Computed values

## zincblende Si0.5Ge0.5, gallium-vacancy pair (Ga_Si–V_Si), an ordered alloy, charge 0, spin 1/2, about C1 symmetry, nucleus: Ge with 2 Si at 2.43 to 2.45 Å and 1 Ga at 2.56 Å, 3.63 Å from the atom with the most spin
PBEsol on HSE06 geometries results
remark: the isotropic part lacks core polarization
isotropic ⁷³Ge hyperfine constant: -40.6 MHz
⁷³Ge dipolar hyperfine constant T (A∥ = a_iso + 2T): -2.16 MHz

## diamond-cubic Ge (Fd-3m), Mg on Ge's site, at the measured lattice, charge -1, spin 1/2, about Cs symmetry, nucleus: Ge with 3 Ge at 2.42 to 2.44 Å and 1 Mg at 2.51 Å, 4.17 Å from the atom with the most spin, mean of 2 alike
DD-PBE0 on HSE06 geometries results
remark: not fully relaxed; probably depends on the cell's size; sensitive to the k-mesh; the isotropic part lacks core polarization
isotropic ⁷³Ge hyperfine constant: -3.86 MHz
⁷³Ge dipolar hyperfine constant T (A∥ = a_iso + 2T): -1.74 MHz

## tetragonal GeO2, technetium-on-germanium substitution (Tc_Ge), charge +2, spin 1/2, about D2h symmetry, nucleus: Ge with 6 O at 1.85 to 1.99 Å, 3.5 Å from the atom with the most spin, mean of 4 alike
r2SCAN on HSE06 geometries results
remark: the isotropic part lacks core polarization
isotropic ⁷³Ge hyperfine constant: -4.54 MHz
⁷³Ge dipolar hyperfine constant T (A∥ = a_iso + 2T): -0.35 MHz

## low quartz (SiO2), germanium-copper pair (Ge_Si–Cu_i), charge 0, spin 1/2, about C1 symmetry, nucleus: Ge with 4 O at 1.76 to 2.09 Å and 1 Cu at 2.33 Å, part of the defect, 2.33 Å from the atom with the most spin
DD-PBE0 on HSE06 geometries results
remark: this charge is never the stable one; the isotropic part lacks core polarization
isotropic ⁷³Ge hyperfine constant: -469 MHz
⁷³Ge dipolar hyperfine constant T (A∥ = a_iso + 2T): -11.9 MHz

## cubic Y2O3, fluorine-germanium pair (F_O–Ge_Y), charge -1, spin 1/2, on the Y site with 6 O at a mean 2.28 Å, about C1 symmetry, nucleus: Ge with 2 O at 1.89 to 1.92 Å, part of the defect and with the most spin
r2SCAN on HSE06 geometries results
remark: the isotropic part lacks core polarization
isotropic ⁷³Ge hyperfine constant: -64.2 MHz
⁷³Ge dipolar hyperfine constant T (A∥ = a_iso + 2T): -29.3 MHz

## β-Si3N4, germanium-magnesium pair (Ge_Si–Mg_Si), charge -1, spin 1/2, about Cs symmetry, nucleus: Ge with 4 N at 1.81 to 1.82 Å, part of the defect, 1.82 Å from the atom with the most spin
PBEsol on HSE06 geometries results
remark: the isotropic part lacks core polarization
isotropic ⁷³Ge hyperfine constant: 11.7 MHz
⁷³Ge dipolar hyperfine constant T (A∥ = a_iso + 2T): 0.39 MHz